Computed values

Within CCSD(T)//ωB97X-D3(BJ), the gas-phase dissociation HfH3Cl → HfH2Cl + H (remark: not checked against measurements) is found to have a BDE at 0 K of 3.34 eV.
Within RPBE on r2SCAN geometries, La at an Ti site in a-TiN (average over sites) (remark: not checked against measurements; a learned potential made the glass) is found to have a formation energy of the substitutional atom, bulk La and Ti references of 1.61 eV.
Ar in an interstitial position (Arᵢ) in zincblende GeSi (space group F4̄3m) was studied in DD-RSH-CAM (remark: a lower state may be missing; this method missed its lab check), where its only stable charge state q equals 0.00 e.
Within LAK on r2SCAN geometries, an In atom (neighbours O at 2.12, 2.13, 2.16, 2.18, 2.23 and 2.39 Å; nearest metal In at 3.08 Å; 4.46 Å from the defect) at an O vacancy (charge +1; the missing O was bonded to 3 In and 1 Zn; nearest metals In at 1.9 Å, In at 2.1 Å, In at 2.7 Å, Zn at 2.7 Å and In at 3.6 Å) in amorphous phase of In-Ga-Zn-O with 5:1:3 cation stoichiometry (remark: a learned potential made the glass; it may ionize in a larger cell; this form is never the stable one in HSE06) is found to have a l = 0 component of the spin population in the atom's PAW augmentation sphere of 0.001 electrons, an α minus β p-electron population in the atom's PAW sphere of 0.001 electrons and a d contribution to the atomic spin moment inside the PAW sphere of 0.001 electrons.